- (100) Cu2SiS3 surface (space group Cmc21, #36), t_film = 16.2 Å: r2SCAN ionization energy 5.20 eV
- RbLiBr2 (space group Immm), (100) surface, 10.7 Å film: PBEsol ionization energy 5.87 eV
- In2TeSe (space group Cm, #8), atomically thin sheet, 1 monolayer: HSE06+D3 (remark: doubtful) ionization energy 5.68 eV
- HfS2Br2, atomically thin sheet: HSE06 ionization energy 6.75 eV
- RbMgSbBr6 (space group P312), (11-20) surface, 3.5 Å film: SOGGA (remark: doubtful: the cell's symmetry or starting geometry may have kept it from a lower structure) ionization energy 6.31 eV
- CrSeBr (space group P3m1, #156), atomically thin sheet, 1 monolayer: HSEsol (remark: doubtful) ionization energy 6.46 eV
- (100) Sn5SSe4 surface (space group C2/m, #12), t_film = 12.1 Å: LDA (remark: doubtful: the cells may differ in a second way, such as a distortion that only some of them made, so their differences needn't come from the stated change) ionization energy 5.05 eV
- InSbO3, Ge_In center in a sheet, 1 of 6 replaced: r2SCAN ionization energy 3.12 eV